First-principles data

* CaINSr(112̄0) surface [#166], 5.8 Å thick film: r2SCAN valence band maximum below the vacuum level 2.99 eV